DFT results

According to SevenNet-l3i5 (machine-learned potential), NaCl-type BaO (-2.4% biaxial strain parallel to (001)) has a ΔE vs. the undeformed cell of 11.21 meV atom⁻¹ and a direction-averaged in-plane stress σ_ip (positive for tension) of -3.588 GPa.
According to r²SCAN0, monoclinic AlGa2Te3 [C2/m, #12] (-2.4% axial strain in the [010] direction) has a calculated E_g^dir of 2.978 eV.